DFT results

When the aqueous conversion of [Zr(P2O7)(H2O)6] (square antiprismatic, singlet, ligand bound by 2 phosphoryl O) to [Zr(HP2O7)(OH)(H2O)4] (pentagonal bipyramidal, singlet, ligand bound by 2 phosphoryl O, protonated at phosphoryl O) (balanced by liquid water; ligand, in any protonation state: pyrophosphate) is calculated with ωB97M-V/SMD//B3LYP-D4 with no outer waters (remark: not checked against measurements), the standard ΔG at 25 °C is -18.1 kJ mol⁻¹.